Computed values

With DFT (r2SCAN), we obtain for post-perovskite MgSiO3 a net magnetization of 0.00 μB per atom.
Calculations on ScB3S6 in Pa-3, #205 with r2SCAN+rVV10 yield a net magnetization of 0.00 μB per atom.
With DFT (r2SCAN), we obtain for Hf2TiO6 in P321, #150 a net magnetization of 0.00 μB per atom.
Calculations on Ca2MgO3 in P63/mmc with DFT (r2SCAN) yield a net magnetization of 0.00 μB per atom.
Calculations on Cs2TlNiBr3Cl3 in I4/mmm, #139 with DFT (r2SCAN) yield a net magnetization of 0.00 μB per atom.
Calculations on CuPdO2 in I41/amd, #141 with r2SCAN+U yield a net magnetization of 0.00 μB per atom.
With DFT (r2SCAN), we obtain for Zn3AlCrN4 in P1, #1 (remark: the magnetic order is undecided) a net magnetization of 0.14 μB per atom.
Calculations on Pd2S3 in Pmmn, #59 with rev-vdW-DF2 yield a net magnetization of 0.00 μB per atom.
Calculations on defect stannite ZnGa2Se4 with hybrid DFT (HSE06) yield a net magnetization of 0.00 μB per atom.
Calculations on Cs2Ag2HgAs2 in C2/m, #12 with r2SCAN+rVV10 yield a net magnetization of 0.00 μB per atom.
Calculations on BaY3InSi2 in Pnma with DFT (r2SCAN) (remark: the magnetic order is undecided) yield a net magnetization of 0.13 μB per atom.
With r2SCAN+U, we obtain for YCo(BO3)2 in C2, #5 a net magnetization of 0.00 μB per atom.
Calculations on CaPb(BO3)2 in R-3, #148 with DFT (r2SCAN) yield a net magnetization of 0.00 μB per atom.
With DFT (r2SCAN), we obtain for Ti2W2C3 in R-3m a net magnetization of 0.00 μB per atom.
Calculations on Ta3Pt4C in P-1, #2 with DFT (r2SCAN) yield a net magnetization of 0.00 μB per atom.
Calculations on CoO in C2221, #20 with r2SCAN+U yield a net magnetization of 0.00 μB per atom.